First-principles data

| compound | symmetry | theory | result |
|---|---|---|---|
| Al7P3As4 | P1 | hybrid DFT (HSE06) | calculated maximum bandgap in the neighbourhood of the Fermi energy 2.108 eV; calculated E_gap (HOMO-LUMO) 2.108 eV |
| BiAgBaSe3 | P21/m | WC | calculated band-gap energy 0.74 eV |